Computed values

r²SCAN gives Fr2IO6Rb3 [C2/m] an energy above the convex hull of 0.0 meV per atom, a density ρ of 6.02 g/cc and a formation enthalpy with spin-orbit coupling of -1.254 eV/atom.